Calculated properties

crystal, space group, functional, result
HfPd5Al4, P4/mmm, r²SCAN, electronic density of states N(EF) with SO coupling 0.42 per eV per atom
Sn₃Te₃Se, "P2₁/m, monoclinic", r2SCAN+rVV10, electronic density of states N(EF) with SO coupling 0.38 per eV per atom
InTcPa, "C2/m, monoclinic", r²SCAN, electronic density of states N(EF) with SO coupling 0.56 per eV per atom
Zn₈AuRh₂, "C2/m, monoclinic", r²SCAN, electronic density of states N(EF) with SO coupling 0.22 per eV per atom
Zn2Pt2O7, Fd-3m, r²SCAN, electronic density of states N(EF) with SO coupling 0.63 per eV per atom; cohesive energy with SOC 3.86 eV atom⁻¹
Zn₂AuPt, "I4/mmm, tetragonal", r²SCAN, electronic density of states N(EF) with SO coupling 0.31 per eV per atom
Au₂Sr₄N, "I4/mmm, tetragonal", r²SCAN, electronic density of states N(EF) with SO coupling 0.47 per eV per atom
Rh5In4Sn, P4/mmm, r²SCAN, electronic density of states N(EF) with SO coupling 0.39 per eV per atom
Al₈Ir₄Ti₃, "Fm-3m, cubic", r²SCAN, electronic density of states N(EF) with SO coupling 0.36 per eV per atom; cohesive energy with SOC 5.44 eV atom⁻¹
NiCa₂SbO₆, "P2₁/m, monoclinic", r2SCAN+U, electronic density of states N(EF) with SO coupling 0.05 per eV per atom
PtPo, "R-3m, rhombohedral", r2SCAN+rVV10, electronic density of states N(EF) with SO coupling 0.48 per eV per atom
CuIrRh₃, "P-1, triclinic", r²SCAN, electronic density of states N(EF) with SO coupling 1.10 per eV per atom; cohesive energy with SOC 5.19 eV atom⁻¹